Computed values

- Pb4Sn2S4TeSe (Amm2): DFT-PBE (remark: doubtful: the cell and its end members may not have kept one structure) formation energy referenced to the I4mm phases of Pb2SnS2Te and Pb2SnS2Se 7.377 meV atom⁻¹